Relaxed structures from a DFT study of Cr on Al's site at the threading screw (c-type) dislocation in AlN (P63mc)

They can include metastable forms and reference structures, such as a clean host or a free molecule. Learned potentials proposed many of the starting structures, and made any amorphous part.

The defect in the dipole's cell (Al335CrN336, net moment 3 μB), relaxed in r2SCAN:
672
Lattice="17.0646 -18.8737 2.4891 20.2065 18.8737 -2.4891 0 0 9.9566" pbc="T T T"
N 26.643 11.684 -1.417
N 17.378 11.669 -1.335
N 15.841 14.324 -1.327
N 20.458 11.692 -1.209
N 23.552 11.695 -1.237
N 18.906 14.405 -1.109
N 22.004 14.404 -1.055
Al 14.231 9.882 -1.024
Al 26.671 9.882 -0.872
Al 15.803 7.218 -0.824
Al 17.353 9.88 -0.768
Al 15.797 12.537 -0.833
N 20.443 17.11 -0.806
Al 25.115 7.194 -0.741
Al 20.453 9.888 -0.655
Al 23.56 9.89 -0.69
Al 25.117 12.58 -0.677
Al 17.35 4.501 -0.554
Al 18.902 7.188 -0.646
Al 22.009 7.19 -0.618
Al 18.897 12.585 -0.629
Al 22.006 12.586 -0.577
Al 20.456 4.495 -0.461
Al 23.571 4.494 -0.511
Al 17.333 15.276 -0.532
Al 20.447 15.279 -0.399
Al 18.908 1.807 -0.227
Al 22.019 1.805 -0.214
N 4.911 4.508 -0.111
N 31.13 1.827 0.007
Al 23.532 -0.885 0.125
Al 1.792 0.886 0.08
Al 4.892 0.885 0.085
Al 35.944 0.883 0.121
N 7.978 4.614 0.094
Al 14.124 -0.924 0.201
Al 7.936 0.929 0.248
Al 32.748 0.913 0.241
N 9.332 2.073 0.17
N 32.817 4.508 0.202
Al 26.578 -0.931 0.317
N 9.598 7.206 0.402
Al 15.773 -3.58 0.496
Al 25.084 -3.596 0.537
Al 6.45 3.597 0.478
N 11.156 9.891 0.545
N 11.068 -4.5 0.601
N 11.158 4.501 0.588
N 29.779 -4.516 0.675
Al 29.694 -1.427 0.663
Al 11.062 1.498 0.671
N 29.696 4.503 0.684
Al 12.669 -3.528 0.825
Al 7.978 6.348 0.806
N 12.71 7.2 0.76
Al 26.607 -6.341 0.898
Al 31.299 3.526 0.893
Al 9.446 3.77 0.88
N 28.186 7.195 0.885
N 14.259 9.894 0.877
Al 28.089 -3.751 0.967
N 31.483 -1.953 1.044
N 12.874 1.958 1.039
N 26.633 9.879 1.028
N 7.977 -4.485 1.055
N 14.283 4.55 1.097
N 26.61 4.501 1.136
N 15.818 7.206 1.077
N 17.363 9.895 1.131
N 15.808 12.592 1.063
Al 11.133 -6.283 1.179
N 9.56 -1.737 1.22
Al 11.118 6.301 1.167
N 25.079 7.194 1.155
N 20.45 9.895 1.246
N 23.54 9.898 1.211
N 25.09 12.597 1.226
Al 9.574 -8.989 1.32
Al 29.741 -6.307 1.27
N 4.899 -4.474 1.343
N 28.14 1.782 1.329
N 17.349 4.47 1.346
Al 29.779 6.284 1.284
N 18.903 7.18 1.254
N 21.995 7.185 1.284
Al 12.673 8.994 1.317
N 18.905 12.607 1.27
N 21.996 12.604 1.322
N 20.445 4.471 1.44
N 23.541 4.477 1.392
N 17.351 15.315 1.363
Al 9.565 -3.618 1.511
N 6.425 -1.774 1.525
Al 28.222 8.985 1.469
Al 14.224 11.684 1.471
N 20.447 15.306 1.5
Al 8.016 -6.299 1.551
Al 31.323 -3.662 1.594
N 34.39 -1.742 1.612
N 15.773 1.745 1.581
N 25.066 1.776 1.587
Al 12.705 3.678 1.558
Al 28.195 3.657 1.615
Al 14.237 6.34 1.575
Al 26.657 6.311 1.647
Al 15.788 9.002 1.62
N 3.344 -1.768 1.663
N 18.885 1.766 1.675
N 21.99 1.768 1.688
Al 25.103 8.989 1.721
Al 17.342 11.684 1.743
Al 26.652 11.654 1.666
Al 15.776 14.377 1.722
Al 17.336 6.293 1.814
Al 18.895 8.986 1.799
Al 22 8.99 1.836
Al 23.552 11.686 1.841
Al 6.466 -3.608 1.913
Al 15.775 3.604 1.916
Al 20.446 6.291 1.916
Al 23.553 6.296 1.868
Al 20.445 11.688 1.868
N 17.309 -0.932 1.995
N 20.432 -0.926 1.989
N 23.538 -0.931 2.03
N 1.791 0.927 1.981
N 4.896 0.932 1.991
N 35.941 0.935 2.016
Al 25.105 3.612 1.977
Al 18.882 14.386 1.968
Al 21.997 14.381 2.022
Al 3.354 -3.598 2.071
N 14.101 -0.977 2.121
N 7.942 0.942 2.112
Al 18.887 3.598 2.079
Al 21.997 3.599 2.097
Al 7.879 -0.885 2.222
N 26.587 -0.935 2.182
Al 32.754 -0.943 2.217
Al 10.67 -0.718 2.202
Al 29.356 0.779 2.196
Al 14.14 0.944 2.188
N 32.737 0.985 2.16
N 18.862 -14.375 2.326
N 18.877 -3.612 2.264
N 21.993 -3.612 2.286
Al 4.887 -0.91 2.331
Al 17.321 0.908 2.339
Al 26.53 0.896 2.293
Al 20.433 17.072 2.266
N 15.737 -14.373 2.416
N 20.433 -6.295 2.443
N 15.757 -3.619 2.392
N 25.105 -3.618 2.441
Al 1.791 -0.907 2.368
N 29.59 -0.941 2.417
Al 35.944 -0.906 2.359
Al 20.435 0.908 2.376
Al 23.531 0.911 2.372
N 10.971 0.998 2.432
N 6.47 3.622 2.384
N 17.312 -11.687 2.511
N 20.425 -11.678 2.482
N 18.874 -8.989 2.52
N 17.321 -6.299 2.493
N 23.549 -6.3 2.543
N 23.523 -11.645 2.604
N 15.766 -9.001 2.631
N 21.982 -8.977 2.555
N 14.196 -11.677 2.688
N 25.103 -8.991 2.738
N 14.21 -6.338 2.692
N 12.64 -3.681 2.73
Al 15.747 -1.769 2.731
Al 18.876 -1.782 2.67
Al 21.985 -1.783 2.691
Al 3.346 1.783 2.668
N 9.551 3.696 2.74
N 8.024 6.327 2.706
Al 20.416 -15.294 2.85
N 26.654 -6.314 2.799
N 28.19 -3.659 2.837
Al 25.075 -1.784 2.821
Al 6.43 1.786 2.771
Al 34.387 1.771 2.766
N 31.286 3.698 2.789
Al 17.31 -15.294 2.867
N 12.642 -8.99 2.885
Al 20.434 -4.478 2.918
Al 14.2 -15.295 3.032
Al 18.873 -12.597 3.029
N 11.073 -11.676 2.995
Al 17.332 -4.479 2.969
Al 23.537 -4.482 3.009
Al 9.49 1.851 3.044
Al 4.904 4.486 2.964
Al 15.77 -12.596 3.129
Al 21.969 -12.586 3.078
Al 17.333 -9.899 3.143
Al 20.427 -9.887 3.107
Al 18.884 -7.184 3.072
Al 21.979 -7.176 3.102
N 11.085 -6.3 3.08
Al 28.178 -1.808 3.115
N 11.159 6.277 3.067
Al 23.516 -9.869 3.224
N 9.534 -8.987 3.219
Al 15.792 -7.205 3.194
N 29.78 -6.281 3.17
Al 14.245 -4.537 3.177
Al 7.974 4.523 3.225
Al 32.89 4.541 3.248
N 29.737 6.307 3.185
N 12.71 8.971 3.218
Al 14.229 -9.891 3.323
Al 25.076 -7.193 3.284
Al 26.612 -4.506 3.298
Al 12.729 -1.957 3.316
Al 12.666 -12.587 3.374
N 9.423 -3.723 3.38
Al 31.394 1.97 3.356
N 28.192 8.994 3.37
N 14.267 11.669 3.368
Al 26.634 -9.878 3.476
Al 12.68 -7.2 3.477
N 7.956 -6.328 3.452
N 31.313 -3.53 3.502
N 12.673 3.523 3.456
N 28.075 3.746 3.476
N 14.252 6.271 3.47
N 26.607 6.339 3.548
Al 9.565 7.192 3.472
N 15.811 8.973 3.518
Al 11.123 -9.894 3.623
Al 28.188 -7.187 3.587
N 25.08 8.999 3.622
Al 11.124 9.887 3.625
N 17.373 11.672 3.639
N 26.634 11.673 3.567
N 15.846 14.363 3.607
Al 11.102 -4.511 3.666
Al 11.074 4.495 3.685
N 17.352 6.266 3.713
N 18.909 8.972 3.698
N 21.998 8.985 3.737
N 23.547 11.702 3.742
Al 9.567 -7.206 3.837
Al 29.717 -4.494 3.758
N 6.426 -3.575 3.823
N 10.964 -1.375 3.798
N 29.625 1.401 3.812
N 15.791 3.561 3.807
Al 29.759 4.519 3.759
N 20.448 6.271 3.816
N 23.536 6.28 3.77
Al 12.664 7.188 3.849
N 20.456 11.692 3.769
N 25.077 3.581 3.886
N 18.907 14.401 3.87
N 22.005 14.407 3.924
N 3.336 -3.571 3.97
N 18.891 3.57 3.977
N 21.988 3.571 3.997
Al 28.218 7.207 3.955
Al 14.228 9.879 3.957
N 7.901 -0.868 4.069
N 32.782 -0.856 4.139
N 14.133 0.865 4.103
N 26.565 0.879 4.144
Al 26.662 9.88 4.111
Al 15.797 12.56 4.128
Al 7.965 -4.593 4.17
Al 9.286 -2.054 4.205
N 4.876 -0.876 4.231
N 17.317 0.875 4.232
Al 14.201 4.486 4.151
Al 15.779 7.187 4.154
Al 25.09 7.223 4.241
Al 17.343 9.877 4.207
N 20.456 17.11 4.168
N 1.786 -0.877 4.267
N 35.946 -0.871 4.254
N 20.436 0.879 4.274
N 23.531 0.878 4.273
Al 12.47 1.766 4.262
Al 27.958 2.062 4.272
Al 26.611 4.6 4.255
Al 18.888 7.185 4.33
Al 20.446 9.888 4.323
Al 23.551 9.9 4.29
Al 18.896 12.582 4.349
Al 25.115 12.585 4.302
Al 4.897 -4.501 4.422
Al 31.197 -1.818 4.352
Al 17.319 4.491 4.421
Al 21.995 7.195 4.362
Al 22.003 12.589 4.401
Al 17.341 15.275 4.449
Al 20.438 4.495 4.517
Al 23.543 4.504 4.47
N 15.814 -1.824 4.626
N 18.905 -1.81 4.569
N 22.024 -1.809 4.592
Al 34.355 -1.796 4.647
N 3.377 1.81 4.569
Al 15.715 1.801 4.601
Al 20.451 15.28 4.578
Al 3.339 -1.806 4.747
Al 6.427 -1.808 4.661
N 25.176 -1.807 4.722
N 6.514 1.809 4.673
Al 18.87 1.805 4.744
Al 25.079 1.813 4.718
N 34.457 1.833 4.659
N 17.308 -15.259 4.766
N 20.423 -15.261 4.75
N 20.453 -4.496 4.82
Al 21.986 1.806 4.771
N 14.189 -15.25 4.926
N 18.876 -12.577 4.929
N 17.339 -4.506 4.869
N 23.579 -4.496 4.913
N 9.696 1.855 4.901
N 4.937 4.499 4.867
N 15.76 -12.572 5.029
N 21.986 -12.569 4.979
N 17.331 -9.895 5.043
N 20.438 -9.882 5.009
N 18.89 -7.193 4.973
N 22.002 -7.184 5.003
N 28.427 -1.803 5.023
N 23.546 -9.872 5.124
N 15.792 -7.225 5.093
N 14.271 -4.612 5.073
N 12.916 -2.072 5.149
Al 17.357 -0.884 5.067
Al 20.457 -0.885 5.066
Al 23.578 -0.881 5.111
Al 1.817 0.886 5.059
Al 4.93 0.881 5.074
Al 35.996 0.887 5.092
N 8.056 4.514 5.116
N 32.907 4.621 5.146
Al 17.304 -17.09 5.168
N 14.212 -9.875 5.222
N 25.117 -7.197 5.181
N 26.701 -4.504 5.19
Al 14.312 -0.928 5.227
Al 26.771 -0.902 5.238
Al 8.125 0.923 5.177
N 31.583 2.093 5.176
N 12.651 -12.533 5.265
Al 18.898 -3.578 5.343
Al 32.965 0.943 5.279
Al 18.87 -14.395 5.403
N 26.669 -9.889 5.374
N 12.651 -7.202 5.379
Al 22.004 -3.578 5.363
N 9.611 7.192 5.37
Al 15.767 -14.394 5.494
N 11.092 -9.883 5.523
N 28.236 -7.204 5.485
Al 20.44 -6.276 5.522
Al 15.798 -3.595 5.458
Al 25.113 -3.576 5.533
Al 6.476 3.579 5.472
N 11.157 9.878 5.524
Al 17.332 -11.696 5.588
Al 20.426 -11.687 5.56
Al 18.885 -8.985 5.597
Al 21.979 -8.974 5.635
Al 17.345 -6.286 5.568
Al 23.544 -6.276 5.624
N 11.09 -4.499 5.566
Al 11.185 -1.499 5.649
Al 29.888 1.442 5.649
N 11.18 4.497 5.579
Al 23.514 -11.669 5.691
Al 15.798 -9.002 5.711
N 9.538 -7.196 5.738
N 29.818 -4.516 5.652
N 29.744 4.515 5.657
N 12.707 7.186 5.746
Al 14.235 -11.672 5.762
Al 25.084 -8.985 5.816
Al 14.271 -6.347 5.784
Al 9.579 3.526 5.802
Al 8.018 6.292 5.777
Al 26.647 -6.289 5.87
Al 12.803 -3.769 5.859
Al 28.225 -3.543 5.884
Al 31.447 3.758 5.936
N 28.19 7.21 5.857
N 14.262 9.876 5.855
Al 12.68 -8.992 5.963
N 9.374 -1.957 6.017
N 14.271 4.482 6.034
N 15.813 7.183 6.049
N 26.644 9.902 6.01
N 15.844 12.541 6.028
Al 11.126 -11.675 6.08
Al 11.131 -6.299 6.144
N 7.965 -4.548 6.075
N 28.08 1.945 6.091
N 25.082 7.21 6.141
N 17.37 9.872 6.106
N 12.688 1.736 6.199
N 26.622 4.548 6.158
Al 11.115 6.281 6.157
N 18.907 7.174 6.231
N 20.455 9.891 6.225
N 23.544 9.905 6.19
N 25.103 12.609 6.202
Al 9.575 -8.989 6.296
Al 29.74 -6.295 6.258
N 4.898 -4.467 6.322
N 31.375 -1.811 6.254
N 17.35 4.472 6.324
Al 29.783 6.305 6.252
N 21.999 7.184 6.263
Al 12.675 8.982 6.296
N 18.915 12.596 6.251
N 22.005 12.605 6.301
N 20.453 4.469 6.418
N 23.55 4.473 6.37
Al 28.229 8.999 6.448
Al 14.239 11.665 6.438
N 17.374 15.3 6.357
Al 9.543 -3.677 6.537
N 34.427 -1.763 6.548
N 15.823 1.773 6.506
Al 12.683 3.616 6.489
Al 14.232 6.296 6.529
N 20.465 15.305 6.477
Al 8.011 -6.338 6.553
Al 31.326 -3.667 6.566
N 3.36 -1.763 6.648
N 6.474 -1.744 6.557
N 18.905 1.768 6.646
N 25.135 1.751 6.615
Al 28.208 3.669 6.606
Al 26.663 6.341 6.646
Al 15.789 8.983 6.593
Al 26.676 11.688 6.644
N 22.014 1.766 6.672
Al 25.11 9.005 6.703
Al 17.361 11.654 6.721
Al 15.837 14.289 6.728
Al 17.339 6.292 6.792
Al 23.56 6.295 6.846
Al 18.902 8.977 6.777
Al 22.007 8.99 6.814
Al 20.456 11.684 6.847
Al 23.564 11.693 6.819
Al 6.472 -3.602 6.893
Cr 29.818 -0.918 6.859
Al 15.782 3.607 6.893
Al 20.451 6.288 6.894
Al 18.906 14.377 6.947
N 17.354 -0.931 6.973
N 20.46 -0.925 6.967
N 23.581 -0.932 7.006
N 1.818 0.928 6.96
N 4.94 0.933 6.97
N 35.987 0.936 6.996
Al 25.123 3.607 6.956
Al 22.013 14.382 7
N 17.33 -17.058 7.067
Al 3.358 -3.595 7.053
N 26.771 -0.967 7.147
N 14.307 -0.942 7.092
N 8.149 0.978 7.098
N 32.947 0.951 7.133
Al 18.895 3.599 7.054
Al 22.008 3.598 7.079
N 18.893 -3.611 7.244
Al 8.107 -0.944 7.165
Al 32.917 -0.881 7.224
Al 11.578 0.717 7.18
Al 14.369 0.885 7.201
Al 26.772 0.951 7.231
Al 20.463 17.071 7.248
N 18.88 -14.374 7.304
N 22.007 -3.613 7.263
Al 1.806 -0.906 7.346
Al 4.925 -0.907 7.314
Al 35.968 -0.906 7.336
Al 17.36 0.91 7.313
N 15.767 -14.361 7.394
N 20.441 -6.297 7.422
N 15.78 -3.621 7.364
N 25.125 -3.617 7.427
N 11.278 -0.999 7.41
N 30.01 0.816 7.353
Al 20.457 0.909 7.353
Al 23.577 0.909 7.351
N 6.491 3.618 7.368
N 17.325 -11.682 7.489
N 20.437 -11.682 7.462
N 18.882 -8.99 7.498
N 21.992 -8.986 7.535
N 17.332 -6.301 7.469
N 23.556 -6.3 7.523
N 23.547 -11.677 7.588
N 15.777 -8.989 7.611
Al 3.372 1.783 7.643
N 14.223 -11.64 7.662
N 25.106 -9.003 7.713
N 14.227 -6.324 7.685
N 12.698 -3.696 7.718
Al 18.903 -1.782 7.651
Al 22.011 -1.782 7.666
Al 6.501 1.769 7.707
N 9.608 3.679 7.708
N 8.036 6.335 7.669
Al 17.329 -15.292 7.846
Al 20.434 -15.295 7.828
N 26.662 -6.339 7.761
N 28.232 -3.695 7.781
Al 15.819 -1.786 7.752
Al 25.136 -1.765 7.76
Al 34.449 1.784 7.788
N 31.321 3.643 7.798
N 12.648 -8.978 7.864
Al 17.346 -4.484 7.945
Al 20.445 -4.479 7.897
Al 4.915 4.479 7.945
Al 14.232 -15.275 7.995
Al 18.883 -12.596 8.008
N 11.09 -11.657 7.983
N 11.09 -6.274 8.046
Al 23.547 -4.479 7.99
Al 12.758 -1.85 8.024
Al 15.783 -12.585 8.105
Al 21.981 -12.596 8.059
Al 17.34 -9.895 8.123
Al 20.433 -9.89 8.086
Al 18.89 -7.185 8.051
Al 21.986 -7.181 8.08
Al 31.363 1.773 8.082
N 11.162 6.297 8.058
Al 23.527 -9.889 8.2
N 9.539 -8.966 8.197
Al 15.803 -7.198 8.181
N 29.782 -6.311 8.159
Al 14.274 -4.521 8.205
Al 26.63 -4.538 8.236
Al 8.002 4.535 8.154
N 29.738 6.27 8.153
N 12.712 8.981 8.195
Al 14.241 -9.869 8.304
Al 25.079 -7.204 8.255
Al 9.519 1.956 8.293
Al 32.901 4.498 8.268
N 28.197 8.979 8.348
N 14.269 11.667 8.339
Al 12.709 -12.527 8.363
N 7.997 -6.269 8.449
N 31.431 -3.733 8.432
N 9.575 -3.522 8.435
Al 28.147 -1.959 8.353
N 12.825 3.721 8.359
N 14.292 6.326 8.43
Al 26.635 -9.893 8.452
Al 12.684 -7.187 8.451
N 28.208 3.513 8.513
N 26.648 6.278 8.541
Al 9.566 7.194 8.456
N 15.823 8.99 8.494
Al 11.127 -9.876 8.604
Al 28.188 -7.202 8.57
Al 11.146 4.509 8.644
N 25.095 8.984 8.601
Al 11.122 9.88 8.602
Al 11.174 -4.494 8.663
Al 29.764 -4.522 8.732
N 29.889 -1.305 8.73
Al 29.812 4.481 8.748
N 17.365 6.275 8.695
N 23.551 6.271 8.745
N 18.916 8.973 8.678
N 22.004 8.981 8.715
Al 9.585 -7.185 8.828
N 6.457 -3.56 8.784
N 11.284 1.373 8.777
N 15.823 3.574 8.803
N 25.104 3.563 8.849
N 20.459 6.27 8.794
Al 12.68 7.202 8.815
Al 28.234 7.189 8.944
N 3.356 -3.569 8.951
N 14.348 0.867 9.049
N 18.913 3.571 8.953
N 22.008 3.57 8.977
Al 8.046 -4.485 9.129
N 8.115 -0.864 9.08
N 32.959 -0.854 9.08
Al 14.282 4.591 9.15
Al 31.546 -2.013 9.168
Al 9.776 -1.766 9.24
N 1.812 -0.877 9.245
N 4.931 -0.874 9.207
N 35.987 -0.873 9.236
N 17.373 0.876 9.213
N 23.575 0.873 9.245
N 26.744 0.857 9.151
Al 12.962 2.052 9.184
Al 26.683 4.496 9.209
N 20.463 0.878 9.252
Al 4.928 -4.489 9.397
Al 28.329 1.811 9.401
N 3.345 1.812 9.543
Al 6.532 -1.8 9.577
N 18.875 -1.809 9.552
N 21.991 -1.812 9.566
N 6.436 1.825 9.602
Al 15.82 1.807 9.642
Al 25.161 1.802 9.64
N 17.321 -15.258 9.747
N 20.436 -15.26 9.727
Al 3.375 -1.803 9.717
N 15.736 -1.809 9.653
N 25.081 -1.824 9.657
Al 34.426 -1.799 9.667
N 34.354 1.813 9.692
N 17.313 -4.498 9.848
N 20.435 -4.497 9.798
N 14.209 -15.251 9.9
N 18.877 -12.574 9.908
N 23.549 -4.507 9.89
N 12.555 -1.857 9.881
N 15.762 -12.568 10.006
N 21.989 -12.575 9.959
N 17.322 -9.886 10.023
N 20.433 -9.883 9.987
N 18.877 -7.19 9.952
N 21.989 -7.189 9.98
Al 20.435 -0.885 10.044
N 23.538 -9.881 10.098
N 15.766 -7.198 10.079
N 26.62 -4.607 10.135
N 14.192 -4.515 10.096
Al 17.319 -0.881 10.056
Al 17.329 -17.089 10.151
N 14.205 -9.876 10.204
N 25.091 -7.227 10.155
N 27.981 -2.07 10.177
N 12.655 -12.562 10.263
N 12.636 -7.196 10.349
Al 18.88 -3.578 10.321
Al 21.985 -3.58 10.341
Al 18.878 -14.393 10.381
N 26.665 -9.891 10.354
Al 15.775 -14.388 10.47
Al 20.427 -11.689 10.538
N 11.089 -9.889 10.503
N 28.222 -7.213 10.472
Al 20.431 -6.276 10.499
Al 17.33 -11.691 10.567
Al 18.88 -8.983 10.576
Al 21.975 -8.978 10.611
Al 17.332 -6.279 10.551
Al 23.531 -6.286 10.598
Al 14.234 -11.679 10.748
Al 23.517 -11.674 10.661
Al 15.785 -8.988 10.691
N 9.541 -7.192 10.725
Al 25.072 -9.001 10.793
Al 14.229 -6.295 10.757
Al 12.676 -8.986 10.942
Al 11.124 -11.688 11.054
N 17.293 -17.062 12.052
